Computed values

DFT-HSE06 gives a pair made of Si on the Zr site and an O vacancy in m-ZrO2 (charge +1, spin 1/2, on the O site with 3 Zr at a mean 2.09 Å, about C1 symmetry, nucleus: O with 4 Zr at 2.16 to 2.35 Å, 5.96 Å from the atom with the most spin) (remark: this charge is never the stable one) a site-projected net spin of p character (PAW sphere) of 0.005 electrons.